DFT results

| formula | symmetry | theory | remark | result |
|---|---|---|---|---|
| cinnabar (HgS) | P3221 | HSE06+D3 | with a line 88% as strong at 347 cm⁻¹ | position of the strongest IR peak (HSE06) 110 1/cm |
| CuCdAlTe3 | C2221 | hybrid DFT (HSE06) | with a line 90% as strong at 324 cm⁻¹ | position of the strongest IR peak (HSE06) 288 1/cm |
| layered perovskite Ca3Ti2O7 | - | hybrid DFT (HSE06) | with a line 98% as strong at 125 cm⁻¹ | position of the strongest IR peak (HSE06) 348 1/cm |
| Ag4CuBr5 | R3m | hybrid DFT (HSE06) | with a line 94% as strong at 114 cm⁻¹ | position of the strongest IR peak (HSE06) 103 1/cm |
| melilite-type Ba2CoGe2O7 | - | hybrid DFT (HSE06) | with a line 92% as strong at 697 cm⁻¹ | position of the strongest IR peak (HSE06) 312 1/cm |
| NaMnGe2O6 | C2/c | hybrid DFT (HSE06) | with a line 81% as strong at 829 cm⁻¹ | position of the strongest IR peak (HSE06) 737 1/cm |
| SrCu3Ge4O12 | Im-3 | hybrid DFT (HSE06) | with a line 85% as strong at 510 cm⁻¹ | position of the strongest IR peak (HSE06) 322 1/cm |
| CuTi2O2(PO4)2 | P21/c | hybrid DFT (HSE06) | with a line 87% as strong at 1058 cm⁻¹ | position of the strongest IR peak (HSE06) 712 1/cm |
| Mn3Ga2O8 | C2/m | hybrid DFT (HSE06) | - | position of the strongest IR peak (HSE06) 594 1/cm; band strength A of the most intense infrared absorption with the HSE06 hybrid functional 2217 km/mol per formula unit; volume-normalized sum of all IR mode intensities calculated with HSE06 79.70 km/mol per Å³; relative contribution of the most intense peak to the total infrared intensity at the HSE06 level 20 %; highest Γ-point phonon frequency without LO–TO splitting (HSE06) 749 1/cm |
| MgFeCrO4 | Imma | hybrid DFT (HSE06) | with a line 88% as strong at 437 cm⁻¹ | position of the strongest IR peak (HSE06) 353 1/cm |
| NaLuCu6O8 | Pm-3 | hybrid DFT (HSE06) | with a line 95% as strong at 395 cm⁻¹ | position of the strongest IR peak (HSE06) 525 1/cm |
| AgCuZnGeTe4 | I-4 | hybrid DFT (HSE06) | with a line 89% as strong at 148 cm⁻¹ | position of the strongest IR peak (HSE06) 212 1/cm |